AM05 run on NiAu₄Zn₃ (110) (P4/mmm), film thickness 6.6 Å finished: work function = 4.80 eV